Al2O6SrZr (P4/mmm, #123), 9 GPa by HSE06@PBE → calculated min. direct gap 4.374 eV
CCsNS (Pnma, #62) by HSE06@PBE → calculated min. direct gap 5.415 eV
ordered Ge0.5Si0.5O2 (P-42_1m, #113), [001] axis strained uniaxially by +0.5% by LAK → calculated min. direct gap 4.094 eV
Hf2S3Se3Ti (Cm, #8), +1.5% (001) biaxial strain, out-of-plane dimension fixed by HSE06 → calculated min. direct gap 1.062 eV
Br6CaMg2, two-dimensional crystal by GGA-PBEsol → calculated min. direct gap 4.591 eV
zincblende Si0.5Ge0.5 (F-43m, #216) by HSE06 → calculated min. direct gap 2.221 eV
SSeSn, two-dimensional crystal by LDA (remark: doubtful: the gap is so narrow that the bands may be crossed or inverted) → calculated min. direct gap 0.568 eV
GaP (R-3m, #166) by GGA-PBE → calculated min. direct gap 1.135 eV [experiment: GaP (F-43m): smallest direct gap 2.8 eV]
ordered In0.5Al0.5N (P3m1, #156), [0001] axis strained uniaxially by +1.5% by PBE0@PBE → calculated min. direct gap 2.263 eV [experiment: In0.5Al0.5N (alloy, wurtzite, P63mc): optical gap 2.56 eV (film, sputtered on sapphire, degenerate n-type 10^20-10^21 cm-3, Burstein-Moss shifted)]
Ca2F6Sr (P-3m1, #164), under biaxial strain of -1.2% in the (0001) plane by HSE06@PBE → calculated min. direct gap 9.555 eV
InS, sheet, on the lattice of InSe by HSE06 → calculated min. direct gap 2.956 eV
ordered YTa0.5Nb0.5O4 (C2, #5), [001] axis strained uniaxially by -0.75% by HSE06 → calculated min. direct gap 5.483 eV
GaAlAs2 (P3m1), on the lattice of GaAlP2 by HSE06@PBE → calculated min. direct gap 2.073 eV
Sn2ZrTiO6 (Pmm2), +3% uniaxial strain along [001], other dimensions held by HSE03 → calculated min. direct gap 2.720 eV
cubic perovskite AlO3Y, 20 GPa by GGA-PBEsol → calculated min. direct gap 3.496 eV
dolomite-type B2BaO6Ti by RPBE → calculated min. direct gap 2.611 eV